Compound  System  Method  Remark  ε_vert(-2→-3) − E_VBM(a-Si3N4) [eV]  E_rel (q: -2 → -3, after the vertical transition) [eV]  ε_vert(-3→-2) − E_VBM(a-Si3N4) [eV]  E_rel (q: -3 → -2, after the vertical transition) [eV]  Mass-weighted structural difference between the equilibrium geometries in charge states -2 and -3 [amu^½ Å]
N vacancy near the interface of a SiO2 layer on top of Si3N4  d = 4.6 Å from interface 1 into a-Si3N4, local coordination 3 × Si  HSE06  one site in one model; the glass itself may hold the carrier; not converged with the cell's size; this method missed its lab check; includes rebonding  5.29  1.09  2.78  1.42  11.2